Computed values

## YbMgGe (Pnma, no. 62), point defect V_Yb⁰, 24 atoms/cell
MS-PBEl results
density of states within about 0.4 eV of the Fermi level: 0.360 states/eV per atom